Relaxed structures from a DFT study of these cases:
- an O vacancy with added N near the interface of amorphous Al2O3 on amorphous In3GaZn2O8
- an O vacancy near the interface of amorphous Al2O3 on amorphous In3GaZn2O8

They can include metastable forms and reference structures, such as a clean host or a free molecule. Learned potentials proposed many of the starting structures, and made any amorphous part.

A periodic cell (Al52Ga10In30NO157Zn20, charge +5), relaxed in r2SCAN:
270
Lattice="11 0 0 0 11 0 0 0 26.1985" pbc="T T T"
O 0.338 10.089 0.232
O 7.576 9.454 0.28
In 8.29 3.455 0.409
In 2.579 3.814 0.585
O 5.619 7.144 0.612
Zn 6.883 0.182 0.804
Zn 3.568 0.38 0.754
O 9.275 5.125 1.043
Ga 5.791 5.266 1.017
In 3.55 7.482 1.073
In 9.429 9.135 1.121
O 6.039 3.203 1.17
O 1.397 7.749 1.192
O 3.911 5.245 1.392
In 0.112 6.08 1.381
Zn 0.095 2.555 1.558
O 3.308 9.711 1.724
O 9.261 2.229 1.784
O 3.345 2.105 1.872
Zn 1.376 9.713 1.938
O 1.094 4.064 2.268
O 9.465 7.491 2.446
O 5.879 0.11 2.485
O 0.878 0.862 2.506
Zn 8.489 5.732 2.694
O 8.895 10.521 2.666
In 5.371 2.128 2.78
O 6.557 5.638 2.791
O 4.071 7.315 3.149
Zn 4.229 5.245 3.346
Ga 2.347 1.607 3.369
Ga 10.4 0.194 3.459
In 4.383 9.543 3.505
Zn 9.016 2.745 3.595
O 0.247 9.488 3.607
O 0.595 6.571 3.695
O 7.26 2.024 3.87
O 9.552 4.538 4.099
Ga 10.217 7.796 4.144
O 3.542 0.452 4.21
O 4.778 3.556 4.217
Zn 2.383 7.187 4.163
In 7.357 10.753 4.159
In 0.73 4.513 4.311
O 6.199 9.013 4.303
In 6.442 6.972 4.53
O 10.125 1.455 4.758
O 1.802 2.631 4.813
O 2.719 5.367 4.77
O 8.567 7.192 5.068
O 3.01 8.749 5.153
Zn 1.269 9.53 5.256
In 6.535 2.913 5.574
O 6.887 5.012 5.698
O 6.353 0.626 5.881
Zn 4.363 0.652 5.892
In 3.373 3.841 5.89
O 10.894 8.181 5.947
O 8.687 10.221 5.882
In 8.976 5.131 6.04
Zn 1.282 1.586 6.434
O 5.358 7.089 6.372
O 0.179 4.825 6.528
In 9.38 1.008 6.688
O 4.776 2.475 6.678
O 1.136 10.687 6.738
O 8.356 2.989 6.791
Zn 0.459 6.677 7.039
In 3.893 8.294 7.047
In 8.849 8.432 6.958
Zn 5.902 5.506 7.29
O 4.284 10.354 7.352
O 2.245 3.003 7.457
O 9.375 6.473 7.651
In 6.466 10.779 7.765
O 10.916 1.765 7.918
O 1.909 7.795 7.914
O 4.212 4.895 8.089
Ga 0.883 9.424 8.054
O 7.137 8.878 8.253
In 0.434 3.758 8.406
O 8.216 0.74 8.514
In 4.03 2.728 8.578
O 10.168 9.104 8.684
In 7.958 2.9 8.867
O 6.857 4.821 8.957
O 5.343 1.009 9.262
Zn 8.621 5.731 9.253
O 4.32 8.514 9.434
In 3.697 10.644 9.386
Zn 0.8 0.917 9.589
O 9.608 4.048 9.582
O 1.695 10.093 9.581
O 2.655 1.6 9.87
Zn 2.471 7.628 9.903
In 4.921 5.423 9.991
O 1.534 4.132 10.133
In 6.438 8.314 10.143
Ga 10.137 8.19 10.32
O 8.486 7.272 10.419
In 8.747 0.104 10.533
O 4.57 3.423 10.546
O 0.623 7.166 10.618
O 10.411 1.317 10.778
O 7.736 2.074 10.833
Zn 5.82 1.955 11.001
Ga 2.748 3.063 11.045
O 3.212 6.246 11.118
O 6.954 10.072 11.163
O 5.927 6.613 11.457
O 9.906 9.559 11.572
In 9.458 3.028 11.653
O 3.8 10.695 11.697
In 1.171 5.467 11.765
Zn 7.858 6.345 12.054
O 2.207 0.96 12.381
N 2.786 10.84 12.376
O 8.02 4.515 12.484
O 10.964 3.943 12.607
O 2.823 4.017 12.601
O 5.412 1.422 12.796
Zn 6.197 10.693 12.757
In 4.251 5.834 12.968
O 8.428 7.722 13.329
Ga 9.849 8.968 13.306
O 9.829 1.361 13.423
Ga 0.598 1.149 13.703
O 0.492 8.197 13.728
In 2.358 9.13 13.767
O 3.743 7.589 13.922
O 1.166 5.659 13.95
O 5.104 4.145 14.053
Ga 5.815 2.443 14.231
Al 7.968 4.321 14.201
Zn 3.14 3.435 14.365
Al 0.239 4.194 14.395
O 1.192 2.625 14.617
O 7.588 2.659 14.634
O 6.304 10.238 14.58
O 1.2 10.728 14.613
In 7.216 8.39 14.799
O 9.576 4.639 14.876
O 9.33 9.833 14.885
Al 0.674 6.961 15.002
In 8.951 1.061 15.268
O 7.322 5.642 15.3
O 3.112 9.367 15.704
O 5.183 1.564 15.822
O 4.03 5.799 15.913
O 10.14 7.184 15.89
Al 3.702 7.623 15.908
O 5.671 7.608 15.967
Al 8.998 5.848 16.058
O 1.945 6.982 16.165
Al 5.998 10.989 16.168
O 3.046 3.426 16.303
O 0.79 4.433 16.277
Al 5.749 5.746 16.332
Al 1.805 10.438 16.323
Al 9.764 8.903 16.395
O 10.295 2.166 16.597
Al 1.188 2.639 16.559
Al 2.427 5.225 16.564
O 7.66 0.349 16.744
O 8.084 8.426 16.77
O 1.953 1.083 16.895
Al 4.535 2.769 17.011
O 0.277 9.64 16.986
O 5.692 4.102 17.157
O 5.461 9.789 17.34
O 8.791 4.917 17.51
Al 9.406 3.269 17.613
Al 6.492 8.194 17.567
O 3.896 7.731 17.88
O 7.754 2.703 17.959
O 6.6 6.296 17.967
Al 7.116 4.39 18.188
O 2.574 10.186 18.201
O 2.495 5.275 18.348
Al 7.74 1.021 18.406
Al 4.098 9.387 18.394
O 4.135 1.94 18.484
O 1.283 2.673 18.635
Al 2.448 1.059 18.73
Al 0.831 9.544 18.727
Al 2.745 6.916 18.943
O 1.313 7.888 19.141
O 6.326 0.437 19.227
O 9.269 0.732 19.279
O 9.945 3.324 19.284
Al 1.295 4.368 19.292
O 6.767 8.466 19.298
O 10.169 9.016 19.331
O 0.797 0.232 19.497
O 0.034 5.572 19.476
Al 10.795 1.79 19.565
Al 7.195 6.734 19.725
O 7.446 4.687 19.915
Al 10.67 7.327 19.912
Al 4.976 1.459 20.038
Al 9.395 4.935 20.033
O 8.93 6.71 19.954
O 4.488 9.312 20.171
Al 9.423 10.258 20.292
O 3.254 0.818 20.444
Al 6.316 9.909 20.391
O 3.438 6.705 20.545
O 1.972 4.227 20.943
O 5.917 6.345 20.904
O 5.854 2.768 20.972
O 7.927 10.175 21.114
O 0.462 1.91 21.233
Al 4.819 7.715 21.321
Al 6.089 4.585 21.357
Al 0.951 0.182 21.469
O 5.483 0.305 21.461
O 1.992 9.749 21.501
O 0.121 7.344 21.631
Al 3.722 10.375 21.554
O 9.773 4.64 21.733
Al 2.988 5.483 21.727
O 10.386 10.427 21.73
O 6.155 8.744 21.992
Al 1.402 3.036 22.14
Al 6.454 1.612 22.305
O 4.385 4.539 22.263
Al 1.655 8.121 22.404
Al 0.116 5.726 22.602
O 3.605 8.299 22.561
O 8.135 2.166 22.655
Al 7.547 9.512 22.716
O 7.157 4.777 22.837
O 1.902 6.298 22.826
Al 8.711 3.89 22.93
O 2.786 2.362 23.025
O 0.672 4.035 23.32
O 0.995 0.406 23.396
Al 10.455 10.003 23.438
O 3.915 10.842 23.363
Al 4.155 3.344 23.543
O 9.001 8.864 23.5
O 7.028 0.036 23.614
O 5.585 2.311 23.714
Al 2.608 0.831 23.913
O 0.723 8.784 23.874
O 10.039 5.873 23.999
O 5.025 6.465 24.031
Al 6.553 5.739 24.225
Al 4.144 7.923 24.198
Al 8.457 1.381 24.262
Al 5.382 10.79 24.376
Al 9.303 7.359 24.488
O 9.817 0.299 24.583
O 9.27 3.346 24.565
O 7.586 7.076 24.835
O 5.404 9.082 24.824
Al 10.965 4.016 24.921
O 4.033 3.385 25.312
O 2.823 8.069 25.343
Al 0.458 0.673 25.406
O 2.269 0.68 25.587
Al 5.697 2.579 25.617
O 6.593 4.575 25.565
Al 1.028 8.423 25.642
O 7.451 1.737 25.694
O 0.376 2.426 25.817
Al 6.581 8.187 25.811
O 5.168 0.749 25.866
O 10.279 7.771 25.9
O 1.029 5.011 25.955

A periodic cell (Al52Ga10In30NO157Zn20, charge +4, net moment 1 μB), relaxed in r2SCAN:
270
Lattice="11 0 0 0 11 0 0 0 26.1985" pbc="T T T"
O 0.382 10.109 0.244
O 7.589 9.517 0.296
In 8.289 3.55 0.397
In 2.629 3.712 0.677
O 5.624 7.19 0.651
Zn 3.633 0.349 0.773
Zn 6.883 0.255 0.778
Ga 5.806 5.292 1.014
O 6.031 3.221 1.129
O 9.271 5.18 1.132
In 3.57 7.478 1.13
In 9.467 9.267 1.083
In 10.985 6.303 1.219
O 1.434 7.807 1.209
O 3.913 5.227 1.431
Zn 0.067 2.397 1.597
O 9.213 2.257 1.717
O 3.354 9.668 1.756
O 3.427 1.998 1.917
Zn 1.409 9.791 1.999
O 9.622 7.629 2.378
O 5.863 0.198 2.472
O 0.89 0.789 2.601
O 1.365 3.526 2.559
O 6.644 5.583 2.694
O 8.982 10.532 2.73
In 5.418 2.22 2.786
Zn 8.59 5.823 2.826
O 4.154 7.241 3.24
Ga 2.245 1.866 3.417
Zn 4.108 5.107 3.392
Zn 8.982 2.732 3.542
In 4.426 9.586 3.526
Ga 10.457 0.125 3.636
O 0.59 6.56 3.797
O 0.409 9.477 3.781
O 7.23 2.102 3.952
O 9.592 4.482 4.084
O 6.3 9.035 4.051
In 7.334 10.862 4.117
Zn 2.373 7.171 4.225
Ga 10.286 7.877 4.165
O 3.199 0.311 4.311
O 4.636 3.439 4.308
In 6.365 6.977 4.28
In 0.717 4.478 4.413
O 10.043 1.5 4.75
O 2.691 5.334 4.793
O 8.565 7.091 4.765
O 1.828 2.647 5.102
Zn 1.827 10.029 5.112
O 3.123 8.61 5.259
O 6.725 5.025 5.493
In 6.336 2.914 5.678
O 6.104 0.682 5.809
O 8.513 10.318 5.848
Zn 4.141 0.736 5.935
In 8.836 5.054 5.962
O 10.526 8.286 6.103
In 3.334 4.072 6.235
O 6.103 7.558 6.388
In 9.189 1.167 6.648
O 0.002 4.878 6.593
O 0.937 10.771 6.607
Zn 1.16 1.71 6.697
In 8.239 8.378 6.668
O 4.573 2.509 6.939
O 8.146 3.128 6.858
In 4.091 8.007 7.041
Zn 0.112 6.698 7.074
Zn 6.124 5.748 7.159
O 4.181 10.255 7.278
O 4.157 5.708 7.525
O 8.926 6.527 7.502
Ga 0.351 9.313 7.503
O 10.644 2.024 7.833
O 2.127 3.325 7.787
In 6.22 10.9 7.759
O 1.52 7.864 7.948
O 7.945 0.933 8.418
O 7.314 9.26 8.447
In 0.246 3.874 8.566
In 3.558 2.181 8.786
O 6.628 4.825 8.844
O 10.094 9.277 8.851
In 8.003 2.95 9.075
O 4.502 8.232 9.088
O 2.137 0.7 9.171
Zn 8.33 5.851 9.189
In 3.564 10.189 9.341
O 5.061 0.787 9.416
In 4.728 5.339 9.631
O 9.481 4.351 9.669
Zn 1.798 7.199 9.762
In 8.697 10.639 9.971
In 6.326 8.364 10.133
Ga 9.965 8.106 10.349
Zn 0.746 1.209 10.37
O 4.117 3.347 10.443
O 8.246 7.325 10.397
O 9.879 1.284 10.505
O 1.054 3.903 10.537
O 0.051 6.679 10.53
O 3.042 6.045 10.555
O 2.2 9.076 10.663
Zn 5.532 1.89 11.035
O 7.355 2.435 10.971
O 6.986 10.056 11.15
O 5.756 6.59 11.314
O 9.958 9.536 11.479
O 4.185 9.677 11.461
Ga 2.524 3.437 11.568
In 10.517 4.966 11.706
N 3.052 8.996 11.687
O 1.909 1.683 11.948
Zn 7.621 6.514 12.145
In 8.981 2.061 12.238
In 3.9 6.428 12.376
O 8.407 4.9 12.727
Zn 5.962 10.468 12.694
O 5.239 1.244 12.815
O 10.513 3.248 12.907
O 3.195 4.506 12.91
O 8.423 7.952 13.242
Ga 9.921 9.253 13.286
O 10.159 0.599 13.407
Ga 0.939 1.311 13.475
O 0.355 5.525 13.726
O 0.536 8.329 13.718
In 2.465 9.199 13.751
O 3.905 7.65 13.949
Ga 6.045 2.065 14.194
O 7.938 2.269 14.184
O 5.957 3.903 14.213
Al 7.781 4.266 14.274
Al 0.006 3.985 14.53
O 1.638 10.913 14.48
Zn 4.052 4.213 14.551
O 6.361 10.244 14.599
O 1.136 2.624 14.713
Al 0.594 6.901 14.751
In 7.316 8.4 14.846
O 9.374 9.729 15.026
In 9.295 0.87 15.346
O 9.382 4.24 15.384
O 7.401 5.744 15.398
O 2 6.736 15.782
Al 3.767 7.551 15.834
O 3.158 9.259 15.756
O 5.398 1.537 15.894
O 4.172 5.722 15.915
O 10.23 7.116 15.885
O 5.737 7.632 16.042
O 3.18 3.459 16.237
Al 8.999 5.898 16.181
Al 1.965 10.463 16.249
Al 6.154 10.95 16.226
O 0.733 4.32 16.445
Al 1.36 2.559 16.508
Al 5.868 5.806 16.456
Al 9.894 8.807 16.465
Al 2.414 5.148 16.558
O 10.477 1.986 16.719
O 7.817 0.333 16.767
O 8.208 8.302 16.841
O 2.194 1.068 16.868
O 0.414 9.665 16.913
Al 4.661 2.781 16.991
O 5.819 4.12 17.233
Al 9.693 3.489 17.314
O 5.565 9.778 17.406
Al 6.604 8.206 17.61
O 8.925 5.117 17.738
O 8.04 2.814 17.829
O 3.856 7.673 17.835
O 6.646 6.333 18.063
Al 7.274 4.39 18.235
O 2.677 10.204 18.222
Al 7.911 1.15 18.349
O 2.453 5.284 18.323
Al 4.144 9.323 18.355
O 4.273 1.975 18.468
O 1.493 2.623 18.623
Al 2.601 1.086 18.706
Al 0.93 9.6 18.666
Al 2.735 6.898 18.951
O 10.287 3.482 19.095
O 1.37 7.963 19.148
O 6.492 0.558 19.198
Al 1.192 4.344 19.234
O 10.214 9.088 19.233
O 9.373 0.843 19.309
O 6.85 8.505 19.335
Al 10.93 1.832 19.435
O 0.881 0.239 19.475
O 0.114 5.729 19.495
Al 7.263 6.78 19.782
Al 9.485 5.02 19.933
Al 10.714 7.431 19.928
Al 5.104 1.524 20.006
O 7.541 4.697 19.964
O 8.982 6.795 20.049
O 4.561 9.335 20.151
Al 9.501 10.33 20.245
Al 6.402 9.981 20.344
O 3.364 0.881 20.42
O 3.485 6.726 20.529
O 1.939 4.274 20.921
O 5.975 6.383 20.941
O 5.931 2.826 20.988
O 8.011 10.215 21.089
O 0.513 1.936 21.178
Al 4.865 7.761 21.311
Al 1.016 0.219 21.402
O 5.585 0.358 21.417
Al 6.166 4.625 21.377
O 2.098 9.819 21.525
Al 3.815 10.463 21.49
O 9.89 4.627 21.644
O 0.178 7.455 21.643
Al 3.002 5.499 21.688
O 10.472 10.432 21.687
O 6.196 8.803 22.002
Al 1.402 3.076 22.121
Al 6.534 1.676 22.314
O 4.411 4.579 22.257
Al 1.727 8.167 22.4
Al 0.14 5.771 22.546
O 3.647 8.259 22.58
O 8.203 2.268 22.699
Al 7.599 9.575 22.682
O 1.914 6.308 22.807
O 7.238 4.842 22.858
O 2.802 2.396 23.014
Al 8.845 4.029 22.96
O 3.994 10.88 23.303
O 1.025 0.459 23.398
O 0.702 4.05 23.37
Al 10.511 10.049 23.395
Al 4.169 3.386 23.535
O 9.046 8.931 23.481
O 7.074 0.089 23.592
O 5.611 2.367 23.704
O 9.92 5.917 23.835
Al 2.67 0.838 23.87
O 0.797 8.857 23.876
O 5.061 6.459 24.106
Al 6.614 5.791 24.236
Al 4.183 7.918 24.216
Al 8.533 1.457 24.274
Al 5.433 10.799 24.342
Al 9.313 7.417 24.426
O 9.866 0.324 24.581
O 9.371 3.371 24.619
O 5.425 9.106 24.834
O 7.617 7.148 24.863
Al 0.091 3.867 24.992
O 4.036 3.389 25.317
Al 0.551 0.628 25.355
O 2.864 8.057 25.368
O 2.365 0.575 25.547
Al 5.71 2.578 25.592
O 6.647 4.64 25.58
Al 1.103 8.494 25.632
O 7.478 1.793 25.673
O 5.205 0.755 25.834
O 10.339 7.794 25.832
Al 6.594 8.231 25.843
O 0.514 2.34 25.87
O 0.989 4.9 26.15

A periodic cell (Al52Ga10In30NO157Zn20, charge +5), relaxed in r2SCAN:
270
Lattice="11 0 0 0 11 0 0 0 26.1985" pbc="T T T"
O 0.382 10.104 0.245
O 7.591 9.509 0.3
In 8.295 3.536 0.39
In 2.638 3.711 0.669
O 5.63 7.187 0.654
Zn 6.881 0.247 0.765
Zn 3.63 0.343 0.765
Ga 5.815 5.29 1.008
O 6.041 3.219 1.126
O 9.277 5.163 1.125
In 3.574 7.472 1.123
In 9.471 9.26 1.078
In 10.981 6.297 1.176
O 1.436 7.797 1.209
O 3.921 5.225 1.429
Zn 0.078 2.395 1.58
O 9.226 2.24 1.711
O 3.36 9.662 1.752
O 3.436 1.995 1.91
Zn 1.416 9.781 1.993
O 9.635 7.614 2.37
O 5.874 0.186 2.473
O 0.9 0.786 2.59
O 1.373 3.521 2.555
O 6.65 5.581 2.696
O 8.994 10.511 2.744
In 5.428 2.21 2.774
Zn 8.596 5.819 2.808
O 4.171 7.243 3.24
Ga 2.253 1.862 3.403
Zn 4.126 5.099 3.382
Zn 9.004 2.728 3.53
In 4.439 9.582 3.515
Ga 10.472 0.126 3.623
O 0.598 6.566 3.847
O 0.418 9.477 3.786
O 7.251 2.106 3.937
O 9.599 4.482 4.077
O 6.3 9.041 4.095
In 7.345 10.864 4.109
Zn 2.388 7.167 4.219
Ga 10.292 7.881 4.152
O 3.202 0.303 4.298
O 4.649 3.43 4.301
In 6.367 6.979 4.274
In 0.727 4.479 4.397
O 10.068 1.492 4.758
O 2.71 5.33 4.785
O 8.57 7.104 4.768
O 1.843 2.643 5.096
Zn 1.845 10.013 5.104
O 3.132 8.589 5.272
O 6.727 5.033 5.494
In 6.35 2.926 5.656
O 6.117 0.715 5.789
Zn 4.159 0.765 5.894
In 8.841 5.055 5.947
O 8.485 10.331 5.881
O 10.526 8.3 6.11
In 3.338 4.069 6.222
O 6.115 7.546 6.413
In 9.183 1.184 6.643
O 0.005 4.862 6.59
O 1.031 10.744 6.65
Zn 1.153 1.696 6.654
In 8.246 8.369 6.651
O 4.582 2.524 6.932
O 8.154 3.136 6.864
Zn 0.107 6.69 7.026
In 4.108 7.981 7.038
Zn 6.137 5.733 7.17
O 4.234 10.239 7.196
O 8.934 6.521 7.497
Ga 0.356 9.303 7.505
O 4.164 5.722 7.561
In 6.256 10.896 7.711
O 10.669 1.988 7.835
O 2.134 3.348 7.788
O 1.524 7.835 7.961
O 7.948 0.939 8.419
O 7.331 9.257 8.447
In 0.24 3.853 8.551
In 3.567 2.212 8.773
O 6.638 4.82 8.859
O 10.118 9.277 8.864
In 7.988 2.952 9.082
O 4.471 8.307 9.131
O 2.146 0.726 9.187
Zn 8.359 5.841 9.184
In 3.555 10.223 9.188
O 5.062 0.789 9.369
O 9.491 4.334 9.676
In 4.738 5.309 9.651
Zn 1.758 7.011 9.678
In 8.699 10.632 9.95
In 6.351 8.333 10.099
Zn 0.719 1.223 10.348
O 8.261 7.316 10.393
Ga 9.977 8.107 10.358
O 9.86 1.288 10.506
O 4.114 3.336 10.462
O 1.072 3.912 10.534
O 0.051 6.67 10.548
O 3.088 6.113 10.59
O 2.038 9.223 10.675
Zn 5.534 1.828 11.023
O 7.341 2.43 10.976
O 6.934 10.057 11.115
O 5.775 6.579 11.317
O 9.934 9.546 11.474
O 3.881 9.951 11.452
Ga 2.512 3.385 11.578
In 10.518 4.939 11.717
N 2.766 9.443 11.657
O 1.879 1.644 11.951
In 8.966 2.058 12.243
Zn 7.65 6.527 12.153
In 3.97 6.32 12.433
O 8.42 4.902 12.727
O 5.298 1.202 12.821
Zn 6.211 10.509 12.769
O 10.515 3.214 12.923
O 3.194 4.446 12.924
O 8.38 8.017 13.214
Ga 9.899 9.308 13.294
O 10.124 0.557 13.407
Ga 0.905 1.301 13.488
O 0.344 5.507 13.715
O 0.483 8.307 13.687
In 2.38 9.171 13.818
O 3.882 7.712 13.86
Ga 6.048 2.072 14.207
O 7.941 2.269 14.195
O 5.956 3.91 14.194
Al 7.788 4.269 14.277
O 1.586 10.905 14.514
Al 0.01 3.977 14.554
Zn 4.045 4.15 14.573
O 6.421 10.245 14.642
O 1.143 2.611 14.716
Al 0.563 6.887 14.738
In 7.34 8.375 14.881
O 9.375 9.717 15.062
In 9.289 0.857 15.37
O 9.371 4.242 15.389
O 7.398 5.76 15.387
O 2.003 6.765 15.733
Al 3.774 7.57 15.825
O 3.172 9.276 15.758
O 5.402 1.539 15.902
O 4.167 5.738 15.86
O 10.224 7.109 15.892
O 5.725 7.635 16.031
O 3.186 3.467 16.245
Al 8.99 5.895 16.195
Al 1.97 10.472 16.284
Al 6.165 10.957 16.258
O 0.753 4.345 16.392
Al 5.857 5.808 16.445
Al 1.358 2.572 16.518
Al 2.412 5.171 16.533
Al 9.897 8.797 16.503
O 10.466 2.005 16.715
O 7.825 0.33 16.798
O 2.199 1.083 16.877
O 8.207 8.275 16.865
O 0.422 9.658 16.924
Al 4.656 2.778 17.006
O 5.804 4.128 17.217
Al 9.642 3.47 17.336
O 5.561 9.77 17.41
Al 6.592 8.198 17.623
O 8.899 5.107 17.742
O 8 2.809 17.845
O 3.849 7.675 17.823
O 6.623 6.331 18.061
Al 7.245 4.397 18.245
O 2.675 10.206 18.215
O 2.443 5.298 18.298
Al 7.898 1.148 18.38
Al 4.141 9.323 18.363
O 4.265 1.982 18.483
O 1.479 2.639 18.612
Al 2.592 1.094 18.717
Al 0.93 9.601 18.68
Al 2.733 6.901 18.949
O 10.263 3.477 19.094
O 6.473 0.548 19.202
Al 1.197 4.355 19.232
O 1.368 7.963 19.153
O 10.207 9.087 19.224
O 9.369 0.844 19.319
O 6.839 8.498 19.344
Al 10.921 1.837 19.445
O 0.883 0.249 19.469
O 0.105 5.726 19.483
Al 7.256 6.775 19.792
Al 9.476 5.018 19.936
Al 10.709 7.427 19.928
Al 5.093 1.521 20.02
O 7.527 4.704 19.968
O 8.977 6.794 20.043
O 4.552 9.333 20.152
Al 9.495 10.325 20.247
O 3.353 0.878 20.427
Al 6.393 9.975 20.354
O 3.486 6.723 20.522
O 1.945 4.275 20.911
O 5.929 2.822 20.99
O 5.97 6.381 20.951
O 8.005 10.213 21.089
O 0.514 1.94 21.176
Al 4.862 7.758 21.314
Al 1.015 0.222 21.408
O 5.578 0.354 21.423
Al 6.159 4.622 21.385
O 2.089 9.813 21.516
Al 3.806 10.455 21.497
O 9.886 4.627 21.643
O 0.171 7.451 21.642
Al 3.003 5.5 21.688
O 10.471 10.431 21.683
O 6.191 8.804 22.001
Al 1.409 3.078 22.115
Al 6.534 1.671 22.315
O 4.409 4.578 22.258
Al 1.722 8.165 22.396
Al 0.139 5.768 22.547
O 3.643 8.261 22.577
O 8.204 2.26 22.694
Al 7.596 9.571 22.683
O 1.913 6.309 22.802
O 7.237 4.837 22.858
O 2.804 2.396 23.013
Al 8.842 4.019 22.956
O 3.988 10.875 23.306
O 1.026 0.459 23.39
O 0.705 4.051 23.36
Al 10.508 10.043 23.39
Al 4.17 3.384 23.535
O 9.045 8.925 23.474
O 7.074 0.085 23.592
O 5.612 2.363 23.704
O 9.926 5.91 23.842
Al 2.669 0.839 23.869
O 0.797 8.857 23.872
O 5.061 6.459 24.106
Al 6.615 5.788 24.234
Al 4.183 7.918 24.213
Al 8.535 1.449 24.269
Al 5.431 10.796 24.339
Al 9.313 7.413 24.418
O 9.867 0.315 24.578
O 9.373 3.361 24.612
O 5.426 9.104 24.834
O 7.618 7.145 24.861
Al 0.093 3.861 24.979
O 4.041 3.386 25.316
Al 0.548 0.622 25.35
O 2.865 8.056 25.366
O 2.361 0.567 25.544
Al 5.714 2.576 25.588
O 6.652 4.637 25.577
Al 1.107 8.496 25.627
O 7.48 1.785 25.669
O 5.206 0.752 25.834
O 10.341 7.793 25.825
Al 6.595 8.227 25.839
O 0.517 2.336 25.859
O 0.997 4.891 26.137
